Simulation summary

We ran MACE-MPA-0 (machine-learned potential) on Zr2Co2Ni (Immm) (+1.6% biaxial strain in the (001) plane, other dimensions held) and found that its strain energy per atom is 8.666 meV per atom and its mean biaxial stress (tension positive) is 5.433 GPa. We ran CHGNet 0.3.0 (machine-learned potential) on LaAlF6 (Fm-3m) (+2% uniaxial strain along [110]) and found that its strain energy per atom is 0.360 meV per atom and its axial stress under uniaxial loading (tensile positive) is 0.377 GPa. When ordered Ta0.5Nb0.5W (Pmmm) (-1.5% biaxial strain in the (001) plane) is calculated with SevenNet-0 (machine-learned potential), the strain energy per atom is 5.552 meV per atom and the mean biaxial stress (tension positive) is -3.542 GPa. We ran GGA-PBEsol on anosovite-type tritantalum pentanitride (+6.75% shear strain between [001] and [010]) and found that its strain energy per atom is 22.12 meV per atom and its shear stress component is 8.177 GPa.